Computed values

| formula | space group | system | functional | remark | result |
|---|---|---|---|---|---|
| Ca3Zn | Cmcm | neutral B interstitial, 24-atom cell | r2SCAN+D3(BJ) | - | N(E) within ~0.4 eV of E_F 0.895 states/eV per atom |
| TiNbMoAl5 | P4/mmm | neutral V_Al (next to 6 Al, 2 Mo, 2 Nb and 2 Ti), supercell of 32 atoms | PBEsol | - | N(E) within ~0.4 eV of E_F 0.578 states/eV per atom |
| PdAl2 | Fm-3m | Ru_Pd, site fraction 1/16 | r2SCAN | - | N(E) within ~0.4 eV of E_F 0.360 states/eV per atom |
| Pd4NiCuSn2 | Pmmm | - | MVS | - | N(E) within ~0.4 eV of E_F 0.380 states/eV per atom |
| FePd3Ni4 | I4/mmm | - | HSE06 | - | N(E) within ~0.4 eV of E_F 0.332 states/eV per atom; spin polarization ratio near the Fermi energy -37.15 %; highest spin magnetic moment among all atomic sites 3.529 Bohr magnetons |
| Sc5ZrAg4 | P4/mmm | - | r2SCAN | - | N(E) within ~0.4 eV of E_F 0.954 states/eV per atom |
| L12 Pt3Ag | Pm-3m | Ti substituting for Ag, 1 in 8 | r2SCAN | - | N(E) within ~0.4 eV of E_F 0.802 states/eV per atom |
| RhCo2Ni3Al6 | P4mm | Pd_Rh, site fraction 1/4 | PBEsol | - | N(E) within ~0.4 eV of E_F 0.469 states/eV per atom; highest spin magnetic moment among all atomic sites 0.000 Bohr magnetons |
| Ta4NbN5 | Cm | Hf substituting for Ta (site 3 of 4), 1 in 12 | PBEsol | - | N(E) within ~0.4 eV of E_F 0.226 states/eV per atom |
| Ca2RhZn3 | R-3m | - | PBEsol | - | N(E) within ~0.4 eV of E_F 0.585 states/eV per atom |
| MgRh2Bi4 | R-3m | Pb_Mg, site fraction 1/4 | MS-B86bl | - | N(E) within ~0.4 eV of E_F 0.495 states/eV per atom |
| TaW3 | P4/mmm | - | N12 | - | N(E) within ~0.4 eV of E_F 0.414 states/eV per atom |
| La2Ag4InGa3 | P-4m2 | - | HSE06 | - | N(E) within ~0.4 eV of E_F 0.502 states/eV per atom |
| Zn3In2Ge3N8 | Cmm2 | neutral Zn_Ge (site 1 of 2), supercell of 32 atoms | HSEsol | - | N(E) within ~0.4 eV of E_F 0.177 states/eV per atom |
| Mo2Ru3Ni3 | P-6m2 | Pt_Ru, site fraction 1/9 | MS0 | - | N(E) within ~0.4 eV of E_F 0.786 states/eV per atom |
| TaIr | I41/amd | Ti substituting for Ta, 1 in 18 | HSE06 | - | N(E) within ~0.4 eV of E_F 0.367 states/eV per atom |
| Au5GaSn4 | P1 | neutral Sn_Au (site 5 of 5), supercell of 30 atoms | r2SCAN | - | N(E) within ~0.4 eV of E_F 0.376 states/eV per atom |
| TiIrSi | P31m | neutral V_Si (next to 6 Ir and 3 Ti), supercell of 27 atoms | rev-vdW-DF2 | doubtful: the average over energy may be far from the value at the Fermi level itself, and can even change the other way | N(E) within ~0.4 eV of E_F 0.644 states/eV per atom |
| Ti3InS6 | P-3m1 | As_S (site 1 of 3), site fraction 1/18 | HSEsol | - | N(E) within ~0.4 eV of E_F 0.245 states/eV per atom |
| Sn4Ge11Si | P3m1 | - | r2SCAN | - | N(E) within ~0.4 eV of E_F 0.126 states/eV per atom |
| Hf2NbCN2 | I4mm | Zr_Hf (next to 4 C and 2 N), site fraction 1/10 | PBEsol | - | N(E) within ~0.4 eV of E_F 0.307 states/eV per atom |
| D022 NbPd3 | I4/mmm | - | HSE06 | - | N(E) within ~0.4 eV of E_F 0.355 states/eV per atom |
| Hf4SSe3Te4 | Pm | - | HSE06+D3(BJ) | - | N(E) within ~0.4 eV of E_F 0.066 states/eV per atom |
| Sc2MnPt9 | P4/mmm | neutral O_i, supercell of 24 atoms | vdW-DF-cx | - | N(E) within ~0.4 eV of E_F 0.673 states/eV per atom; spin polarization ratio near the Fermi energy 12.33 %; total magnetization of the cell 8.325 Bohr magnetons; highest spin magnetic moment among all atomic sites 3.792 Bohr magnetons |
| Hf3Nb3Pd4Al6 | Amm2 | - | PBEsol | - | N(E) within ~0.4 eV of E_F 0.579 states/eV per atom; mixing energy relative to Hf3Pd2Al3 and Nb3Pd2Al3 in the P-62m structure 13.14 meV/atom |
| TaIrSi | Pnma | Hf_Ta, x_Hf = 12.5% | rev-vdW-DF2 | - | N(E) within ~0.4 eV of E_F 0.349 states/eV per atom |
| CuAl2-type Cr2B | - | C_B, site fraction 1/8 | optB88-vdW | - | N(E) within ~0.4 eV of E_F 0.857 states/eV per atom |
| HfRh4Zn2Ga | P4/mmm | neutral Hf-on-Rh antisite, 32-atom cell | HSE06 | - | N(E) within ~0.4 eV of E_F 0.207 states/eV per atom |
| Zr2S3 | P-31c | Ti_Zr (site 2 of 3), site fraction 1/16 | r2SCAN | - | N(E) within ~0.4 eV of E_F 0.442 states/eV per atom |
| InSb5Te9 | P1 | neutral Sb_i, supercell of 30 atoms | rVV10 | - | N(E) within ~0.4 eV of E_F 0.308 states/eV per atom |
| Ru2BiO6 | P-31m | neutral V_O, supercell of 27 atoms | r2SCAN | - | N(E) within ~0.4 eV of E_F 0.669 states/eV per atom |
| Mg2B | P-3m1 | - | r2SCAN+SOC | - | N(E) within ~0.4 eV of E_F 0.280 states/eV per atom |